## monoclinic Cd₃Zn₃SeSTe₄ in Pm, monoclinic, superlattice, 1/1 stacking
PET-MAD-S 1.6 (machine-learned potential) results
V/N: 29.0 A^3/atom

## cubic LaYAg₂ in Fm-3m, cubic
mBEEF results
N(E) within ~0.4 eV of E_F: 0.749 states/eV per atom

## tetragonal CaLaTeSe in P4mm, tetragonal, superlattice, 2/2 stacking
HSE12 results
N(E) within ~0.4 eV of E_F: 0.281 states/eV per atom

## CdZn2BiSb in P-3m1, 2 + 2 superlattice
HSE06 results
N(E) within ~0.4 eV of E_F: 0.236 states/eV per atom

## tetragonal Zr₂Ta₂FeCo in P42₁2, tetragonal, superlattice, 1/1 stacking
LDA (VWN) results
N(E) within ~0.4 eV of E_F: 1.180 states/eV per atom

## monoclinic Ca₂Mn₂SbAsH₂ in P2₁/m, monoclinic, superlattice, 2/2 stacking
PBEsol results
remark: not the ground state
total magnetic moment per atom: 0.44 μ_B/atom

## AlNbO4 in Fd-3m
LDA results
directionally averaged hole effective mass (harmonic mean): 1.678 m_e

## orthorhombic ZrRhPdAg in Pmmm, orthorhombic
LDA results
remark: doubtful: it includes the strain energy of another functional's geometry
formation energy: -0.60 eV atom⁻¹